First-principles data

CuNi₃Co₄ in Pmmm, +1.5% uniaxial strain along [010] | DFT-LDA | magnetic moment: 1.0 Bohr magnetons per atom